Calculated properties

bulk SiGe (F-43m) in which 3.12% of the silicon sites are occupied by vanadium (impurity density 7.3×10²⁰ cm⁻³), ordered alloy, neutral dopants in a periodic supercell, undoped r2SCAN lattice parameters, without SOC / HSE06 on r2SCAN geometries (remark: not checked against measurements) / free holes per dopant: 1 / calculated undoped band-gap energy Eg0: 1.091 eV
crystalline GaAlAs2 (P-4m2) with 6.8×10²⁰ cm⁻³ of Si impurities at 3.12% As-site occupancy, ordered alloy, neutral dopants in a periodic supercell, undoped r2SCAN lattice parameters, without SOC / r2SCAN meta-GGA (remark: not checked against measurements) / free holes per dopant: 1
ZnTe (F-43m) with Na on 6.25% of the Zn sites (1.1×10²¹ cm⁻³), periodic array of neutral dopants, at the undoped r2SCAN+rVV10 lattice, no spin-orbit coupling / LAK on r2SCAN geometries (remark: not checked against measurements) / free holes per dopant: 1
GaAlAs2 (P-4m2) at a substitutional Cd doping level of 1.4×10²¹/cm³ (12.5% of Al positions), ordered alloy, neutral dopants in a periodic supercell, undoped r2SCAN lattice parameters, without SOC / TASK on r2SCAN geometries (remark: not checked against measurements) / free holes per dopant: 1
bulk InSb (F-43m) in which 1.56% of the antimony sites are occupied by germanium (impurity density 2.3×10²⁰ cm⁻³), regular array of uncharged dopant atoms, r2SCAN+rVV10-optimized cell of the undoped host, spin-orbit effects omitted / r2SCAN meta-GGA (remark: not checked against measurements) / free holes per dopant: 1
bulk AlP (F-43m) in which 3.12% of the aluminum sites are occupied by beryllium (impurity density 7.6×10²⁰ cm⁻³), neutral dopants arranged periodically, fixed undoped r2SCAN cell, without spin-orbit interaction / LAK on r2SCAN geometries (remark: not checked against measurements) / free holes per dopant: 1
bulk AlSb (F-43m) in which Si substitutes for 6.25% of the Sb (N_Si = 1.1×10²¹ cm⁻³), regular array of uncharged dopant atoms, r2SCAN+rVV10-optimized cell of the undoped host, spin-orbit effects omitted / r2SCAN meta-GGA (remark: not checked against measurements) / free holes per dopant: 1
bulk GaP (F-43m) in which 3.12% of the gallium sites are occupied by beryllium (impurity density 7.7×10²⁰ cm⁻³), neutral dopants arranged periodically, fixed undoped r2SCAN cell, without spin-orbit interaction / HSE06 on r2SCAN geometries (remark: not checked against measurements) / free holes per dopant: 1 / calculated undoped band-gap energy Eg0: 2.262 eV
bulk SiGe (F-43m) in which 1.56% of the silicon sites are occupied by beryllium (impurity density 3.7×10²⁰ cm⁻³), ordered alloy, neutral dopants in a periodic supercell, undoped r2SCAN lattice parameters, without SOC / TASK on r2SCAN geometries (remark: not checked against measurements) / free holes per dopant: 2
crystalline Si3Ge (P-4m2) with 1.9×10²⁰ cm⁻³ of Ga impurities at 1.56% Ge-site occupancy, ordered alloy, neutral dopants in a periodic supercell, undoped r2SCAN lattice parameters, without SOC / LAK on r2SCAN geometries (remark: not checked against measurements) / free holes per dopant: 1
bulk AlSb (F-43m) in which 1.56% of the antimony sites are occupied by germanium (impurity density 2.7×10²⁰ cm⁻³), regular array of uncharged dopant atoms, r2SCAN+rVV10-optimized cell of the undoped host, spin-orbit effects omitted / LAK on r2SCAN geometries (remark: not checked against measurements) / free holes per dopant: 1
bulk GaSb (F-43m) in which 3.12% of the antimony sites are occupied by silicon (impurity density 5.5×10²⁰ cm⁻³), regular array of uncharged dopant atoms, r2SCAN+rVV10-optimized cell of the undoped host, spin-orbit effects omitted / LAK on r2SCAN geometries (remark: not checked against measurements) / free holes per dopant: 1